We ran DFT-r2SCAN on Ru2MnTi (Fm-3m, No. 225) and found that its per-atom electron population of the occupied Ti(3d) states is 2.7, its band center ε_3d − EF of occupied Ti states is -2.49 eV, its per-atom electron population of the occupied Mn(3d) states is 5.5, its band center ε_3d − EF of occupied Mn states is -2.78 eV, its per-atom electron population of the occupied Ru(4d) states is 7.5 and its band center ε_4d − EF of occupied Ru states is -2.57 eV.

When RbSbP2O8 (P-3, No. 147) is calculated with DFT-r2SCAN, the per-atom electron population of the occupied P(3p) states is 1.1, the band center ε_3p − E_VBM of occupied P states is -5.09 eV, the per-atom electron population of the occupied O(2p) states is 5.0 and the band center ε_2p − E_VBM of occupied O states is -2.79 eV.

When K2Cu2SeS (Amm2) is calculated with r2SCAN+rVV10, the per-atom electron population of the occupied S(3p) states is 5.1 and the band center ε_3p − E_VBM of occupied S states is -2.84 eV.

We ran DFT-r2SCAN on SrCmIO6 (P-31c, No. 163) and found that its Cm 6d PDOS per atom integrated over occupied states is 1.1, its occupied Cm 6d band center relative to the VBM is -3.51 eV, its Cm 5f PDOS per atom integrated over occupied states is 7.1, its occupied Cm 5f band center relative to the VBM is -1.11 eV, its per-atom electron population of the occupied I(5p) states is 1.4 and its band center ε_5p − E_VBM of occupied I states is -6.68 eV.

We ran r2SCAN+rVV10 on C32H30N4O10 (P-1, No. 2) and found that its per-atom electron population of the occupied N(2p) states is 3.6 and its band center ε_2p − E_VBM of occupied N states is -3.73 eV.

When AgOsLu2 (Fm-3m, No. 225) is calculated with DFT-r2SCAN, the per-atom electron population of the occupied Lu(5d) states is 2.2, the band center ε_5d − EF of occupied Lu states is -2.44 eV, the per-atom electron population of the occupied Lu(4f) states is 14, the band center ε_4f − EF of occupied Lu states is -4.51 eV, the per-atom electron population of the occupied Os(5d) states is 7.3 and the band center ε_5d − EF of occupied Os states is -1.81 eV.

When VNaSe2F2 (P2_1, No. 4) is calculated with DFT-r2SCAN, the per-atom electron population of the occupied V(3d) states is 3.2, the band center ε_3d − EF of occupied V states is -2.82 eV, the per-atom electron population of the occupied Se(4p) states is 4.4, the band center ε_4p − EF of occupied Se states is -2.41 eV, the per-atom electron population of the occupied F(2p) states is 5.6 and the band center ε_2p − EF of occupied F states is -5.42 eV.

When Mn4Ni2Zn3O12 (C2/c, No. 15) is calculated with r2SCAN+U, the per-atom electron population of the occupied O(2p) states is 5.1 and the band center ε_2p − E_VBM of occupied O states is -4.22 eV.